crystal & symmetry & case & theory & remark & result \\
\hline
Al1 Ti2 W1(110) surface & P4/mmm & t$_{film}$ = 11.4 Å & DFT-PBEsol & - & WF 4.60 eV \\
Ir1 Ru2 Sc3(10-10) surface & P-3m1 & t$_{film}$ = 3.9 Å & r2SCAN+SOC & - & WF 2.62 eV \\
Br1 Rh1 Te1 & P3m1 & atomically thin sheet, 2 layers thick & LDA+SOC & doubtful & electron affinity χ 4.20 eV \\
Ni3 Se4 V1 & P-43m & neutral antisite Ni on the vanadium sublattice (Ni$_{\mathrm{V}}$), 32-atom simulation cell, with respect to the elemental phases & DFT-r2SCAN & - & E$_{f}$ 1.78 eV \\
Ca2 Na3 O6 Ta1(001) surface & Fddd & t$_{film}$ = 14.6 Å & DFT-HSE06 & - & calculated minimum vertical band gap 3.797 eV \\
ThAsS & P4/nmm & neutral C interstitial, 24-atom cell & MS2 & - & electronic DOS in a window of about ±0.4 eV centered on the Fermi energy 0.269 states/eV per atom \\
Li4 O4 Sn1 & Cmcm & - & rigid-ion Morse (force field) & - & V/N 10.5 Å3/atom \\
Al2 Au6 Cu1(001) surface & Fmmm & t$_{film}$ = 18.6 Å & vdW-DF3-opt1 & doubtful: it includes the strain energy of another functional's geometry & surface energy 1.21 J/m2 \\
ordered Cd$_{0.2}$Hg$_{0.8}$Se$_{0.4}$Te$_{0.6}$ & R3m & - & DFT (LDA) & - & ΔH$_{f}$ -0.18 eV/atom \\
scandium monotelluride & P6$_{3}$/mmc & - & DFT-HSE06 & - & electronic DOS in a window of about ±0.4 eV centered on the Fermi energy 0.507 states/eV per atom \\
As1 Cl1 Se1 & P3m1 & atomically thin sheet, 2 layers thick & HSE06+D3(BJ) & - & effective mass of electrons 0.25 m₀ \\
In2 Pb1 Te4 Th1 & P2/m & - & DFT-HSE06 & - & calculated largest energy gap near the Fermi level 0.808 eV; calculated electronic gap between occupied and empty levels 0.808 eV \\